compound & method & result \\
\hline
2e15 cm-3 doped 3C-GaN of thickness 20 µm & Quantum ESPRESSO (PBE) & breakdown voltage 1440 V; log10 of the tunnelling current at breakdown -6.30 A/cm²; electrons' drift velocity at breakdown 1.38 10⁷ cm/s \\
32-µm-thick diamond-cubic carbon drift layer doped at 2×10¹⁵ cm⁻³ & Quantum ESPRESSO (PBE) & breakdown voltage 4550 V; electrons' drift velocity at breakdown 1.72 10⁷ cm/s \\
layer of GaInP$_{2}$ 0.95 micrometers thick with 3 × 10¹⁶ dopants per cubic centimeter & VASP (mBJ) & breakdown voltage 53.4 V; electrons' ionisation threshold 3.15 eV; field at which holes ionise 10⁴ times per cm 0.579 MV/cm \\
4e15 cm-3 doped 3C-BN of thickness 20 µm & VASP (mBJ) & breakdown voltage 7080 V; field at which electrons ionise 10⁴ times per cm 7.57 MV/cm; holes' ionisation threshold 7.50 eV \\
1.15-micron-thick Al$_{3}$InAs$_{4}$ with 1E15/cm³ doping & diode avalanche simulation with ionisation coefficients from HSE06-matched PBE bands and PBE phonons & breakdown voltage 54.5 V \\
0.95-micron-thick Ga$_{4}$As$_{3}$P with 1E15/cm³ doping & VASP (mBJ) & breakdown voltage 38.8 V; electrons' drift velocity at breakdown 0.536 10⁷ cm/s; field at which holes ionise 10⁴ times per cm 0.407 MV/cm \\
0.6-micron-thick Al$_{3}$GaAs$_{4}$ with 1E15/cm³ doping & VASP (PBE) & breakdown voltage 24.2 V; log10 of the tunnelling current at breakdown -16.7 A/cm²; electrons' drift velocity at breakdown 0.626 10⁷ cm/s; field at which holes ionise 10⁴ times per cm 0.408 MV/cm \\
3C-BP (thickness 6 µm, doping 1e16 cm⁻³) & Quantum ESPRESSO (PBE) & breakdown voltage 151 V; peak field at breakdown 0.764 MV/cm; field at which electrons ionise 10⁴ times per cm 0.762 MV/cm; electrons' drift velocity at breakdown 1.30 10⁷ cm/s \\